DFT results

compound, space group, theory, net magnetic moment μ [Bohr magnetons per atom]
K2Ta2WO9, "P3, trigonal", DFT (r2SCAN), 0.00
Cu2GeTe3, "Pm, monoclinic", rev-vdW-DF2, 0.00
RbBiSbF7, "Pmn2_1, orthorhombic", DFT (r2SCAN), 0.00
InOBr, "Pmmn, orthorhombic", optB86b-vdW, 0.00